{"compound": "AgSi2Bi2As", "space_group": "Cc", "method": "OFR2", "remark": "doubtful: it includes the strain energy of another functional's geometry", "enthalpy of mixing ΔH_mix from the Cc end members AgSi2As3 and AgSi2Bi3 [meV/atom]": 38.42}